First-principles data

Within r²SCAN+rVV10, rhombohedral lithium hexachloroiridate(IV) (space group R-3) is found to have a magnetization M of 0.1 μ_B/atom. The (110) surface of Pd5Te (space group C2/m) (9.2 Å film) was studied in r²SCAN+rVV10, where its work function Φ equals 4.9 eV. Ti at the Sc position in cubic scandium manganese oxide Sc$_{2}$Mn$_{2}$O$_{7}$ (space group Fd-3m) (1 out of 8) was studied in DFT (PBEsol) (remark: doubtful: the cell isn't fully relaxed), where its net spin magnetization integrated over the cell equals 23.11 Bohr magnetons and its largest single-site spin moment (m$_{max}$) equals 2.491 Bohr magnetons. A neutral Co monovacancy (next to 6 Co) in rhombohedral Ta$_{4}$Co$_{7}$Ag intermetallic (space group R-3m) (supercell of 36 atoms) was studied in DFT (PBEsol) (remark: doubtful: two programs disagree under PBEsol), where its net spin magnetization integrated over the cell equals 3.689 Bohr magnetons. The (1 0 1) facet of tetragonal IrPt$_{4}$Ni$_{5}$ intermetallic (space group P4/mmm) (10.6 Å thick) was studied in r2SCAN meta-GGA, where its surface energy equals 2.2 J m-2. hexagonal HfPdNiAl intermetallic (space group P-6m2) was studied in DFT (PBEsol), where its second-order elastic constant C$_{33}$ equals 273.4 GPa, its second-order elastic constant C$_{44}$ equals 59.13 GPa, its ν$_{VRH}$ equals 0.332, its longitudinal acoustic velocity (polycrystalline average) equals 5.021 km/s, its polycrystalline transverse sound velocity equals 2.516 km/s and its θ$_{D}$ from elastic constants equals 338.1 K. a (11-20)-oriented trigonal InAlBP$_{3}$ surface (space group P3m1) (7.4 Å thick) was studied in DFT (PBEsol), where its electron affinity equals 4.5 eV. Within GW (G₀W₀@HSE06), orthorhombic sodium platinum selenide Na$_{2}$PtSe$_{2}$ (space group Cmc2$_{1}$) is found to have a calculated largest gap near E$_{F}$ of 2.311 eV and a calculated energy separation between the highest filled and lowest empty states of 2.311 eV. Within DFT (PBEsol), a neutral Mg-on-Cd antisite (site 1 of 2) in MgCd2HgS4 (space group Pm) (32-atom cell, from the pure elements) is found to have a formation energy of -1.6 eV. Within DFT (PBEsol), the (001) surface of Zr3Zn2O (space group P4132) (7.2 Å film) is found to have a surface energy of 1.9 J m-2. Within vdW-DF, a neutral Sb interstitial in hexagonal scandium antimonide (space group P6$_{3}$/mmc) (supercell of 32 atoms) is found to have a N(E) within ~0.4 eV of E$_{F}$ of 0.318 states/eV per atom. Within SOGGA, Al at the B position (site 2 of 2) in beta-copper tetraborate (1 out of 16) (remark: doubtful: it includes the strain energy of another functional's geometry) is found to have a substitutional energy of 0.2 eV. Within HSE06 hybrid DFT, Hf substituting for Ti in Ti3Cr2Si3 (space group P63/mcm) (1 in 12) is found to have a N(E) within ~0.4 eV of E$_{F}$ of 0.422 states/eV per atom. Within HISS, tetragonal SrAgTeF (space group P4/nmm) is found to have a calculated minimum direct energy gap of 2.584 eV. Sb at the Sn position in a sheet of ordered Sn$_{0.5}$Ge$_{0.5}$Se$_{2}$ (1 out of 4) was studied in DFT (PBEsol), where its calculated energy separation between the highest filled and lowest empty states equals 0.000 eV. Ag5InSn (space group C2/c) was studied in OFR2, where its N(E) within ~0.4 eV of E$_{F}$ equals 0.264 states/eV per atom. Within DFT (PBEsol), the (11-20) surface of Ir3Co (space group R-3m) (6.7 Å film) is found to have a surface energy of 3.2 J m-2. Within DFT (PBEsol), a (1 0 0)-oriented tetragonal zirconium manganese boride ZrMn$_{2}$B$_{2}$ surface (space group I4/mmm) (10.1 Å thick) is found to have a N(E) within ~0.2 eV of E$_{F}$ of 0.734 states/eV per atom, a spin polarization P close to the Fermi level of 24.47 % and a largest single-site spin moment (m$_{max}$) of 2.520 Bohr magnetons. The (1 1 0) facet of tetragonal LaScAl$_{2}$ intermetallic (space group P4/mmm) (7.5 Å thick) was studied in PET-OMat-S (machine-learned potential), where its surface energy equals 1.0 J m-2. monoclinic PdPtNi$_{2}$SiGe (space group P2$_{1}$/m) was studied in DFT (PBEsol), where its V/N equals 13 Å³/atom. Co at the Cu position in tetragonal cesium copper sulfide CsCu$_{4}$S$_{3}$ (space group P4/mmm) (1 out of 16) was studied in r2SCAN meta-GGA, where its N(E) within ~0.4 eV of E$_{F}$ equals 0.491 states/eV per atom, its spin polarization P close to the Fermi level equals 4.15 %, its net spin magnetization integrated over the cell equals 2.177 Bohr magnetons and its largest single-site spin moment (m$_{max}$) equals 2.155 Bohr magnetons. a (0 0 1)-oriented tetragonal niobium vanadium boride NbVB surface (space group I4/mmm) (6.5 Å thick) was studied in PET-OMat-S (machine-learned potential), where its surface energy equals 2.5 J m-2. Co at the Ni position in tetragonal yttrium nickel silicide YNiSi (space group I4$_{1}$md) (1 out of 10) was studied in DFT-LDA, where its N(E) within ~0.4 eV of E$_{F}$ equals 0.749 states/eV per atom. a (10-11)-oriented rhombohedral strontium phosphide Sr$_{2}$P surface (space group R-3m) (11.2 Å thick) was studied in optB88-vdW (remark: doubtful: it includes the strain energy of another functional's geometry), where its surface energy equals 0.5 J m-2. tetragonal zirconium nickel phosphide ZrNi$_{4}$P$_{2}$ (space group P4$_{2}$/mnm) was studied in r2SCAN meta-GGA, where its V/N equals 12 Å³/atom. As measured, UOs2 (MgCu2 type (C15), Fd-3m) has a density of 19.42 g/cm³ (297 K, X-ray powder diffraction). UOs2 (space group P63/mmc) was studied in r2SCAN meta-GGA, where its unit cell dimension a equals 5.431 Å, its unit-cell edge length c equals 8.153 Å, its crystallographic density D$_{x}$ equals 19.73 g/cc, its mean nearest-neighbour distance equals 2.599 Å and its shortest interatomic distance equals 2.588 Å. Measurements on ZnSiP2 (I-42d) find a band gap of 2.1 eV (chalcopyrite). chalcopyrite ZnSiP2 (space group I-42d) was studied in r2SCAN meta-GGA, where its calculated largest gap near E$_{F}$ equals 1.566 eV and its calculated energy separation between the highest filled and lowest empty states equals 1.566 eV. Within mBEEF, a (11-20)-oriented film of LaY$_{4}$Al$_{2}$ intermetallic (film thickness ~8 Å, plane indexed on the ordered lattice) is found to have a N(E) within ~0.2 eV of E$_{F}$ of 1.146 states/eV per atom. The (100) surface of BaNiO2 (space group Cmcm) (5.6 Å film) was studied in HSE06 hybrid DFT, where its calculated bandgap equals 1.9 eV. Within r²SCAN+SOC, PtGaAl4 (space group I41/amd) is found to have a N(E) within ~0.4 eV of E$_{F}$ of 0.212 states/eV per atom. a (1 0 0)-oriented tetragonal tantalum niobium germanide TaNb$_{4}$Ge$_{3}$ surface (space group I4/mcm) (10.1 Å thick) was studied in HSE06 hybrid DFT, where its calculated bandgap equals 0.0 eV. The (1 1 0) facet of tetragonal Zr$_{3}$Pd$_{2}$In intermetallic (space group P4/mmm) (8.9 Å thick) was studied in r2SCAN meta-GGA, where its surface energy equals 1.4 J m-2.